DFT results

Al₃CuIr₂Ru₂ (R-3m, No. 166), (10-10) surface, 6.1 Å film by HSE06 -> near-Fermi-level density of states (DOS, window half-width ≈ 0.2 eV) 0.487 states/eV per atom
Cl₄F₂K₂Ru (C2/m, No. 12), Ruᵢ× defect, 36-atom cell, from the pure elements by PBEsol (remark: doubtful) -> formation energy E_f 2.86 eV
AgAl₃ (P4/nmm, No. 129), (100) surface, 5.7 Å film by LDA (remark: doubtful: it includes the strain energy of another functional's geometry) -> surface energy γ 0.96 J/m2
Nb₂PtS₆ (C2/m, No. 12), sheet, 2 layers by r2SCAN+D3(BJ) -> near-Fermi-level density of states (DOS, window half-width ≈ 0.2 eV) 0.133 states/eV per atom
B₂Pd₂Pt (C2, No. 5) by PET-OMAD-S (machine-learned potential) -> V/N 11.8 Å3/atom
Ag₂F₆GaPd (P-1, No. 2), Heᵢ× defect, 30-atom cell by r2SCAN+SOC (remark: doubtful: the average over energy may be far from the value at the Fermi level itself, and can even change the other way) -> near-Fermi-level density of states (DOS, window half-width ≈ 0.4 eV) 0.265 states/eV per atom
Al₃Mn (P4₂/mnm, No. 136), (100) surface, 15.5 Å film by HSE06 (remark: doubtful) -> electron work function 3.68 eV
GeS₃Se₅Sn₃ (P3m1, No. 156), Cr_{Sn} defect (site 2 of 3), 1 in 12 by PBEsol (remark: doubtful: it includes the strain energy of another functional's geometry) -> ΔE_sub -0.21 eV
Al₂Hf₆N (Fm-3m, No. 225) by HSE06 -> theoretical energy gap 0.00 eV
GeH₁₂SiSr₂ (R-3m, No. 166) by SCAN -> V/N 9.9 Å3/atom
GaI₅Na₄ (C2/m, No. 12), (100) surface, 13.1 Å film by HISS -> theoretical direct gap Eg,dir 3.928 eV
NaSe₈Ti₅ (C2/m, No. 12), Seᵢ× defect, 28-atom cell, from the pure elements by r2SCAN-L (remark: doubtful: it includes the strain energy of another functional's geometry) -> formation energy E_f 1.04 eV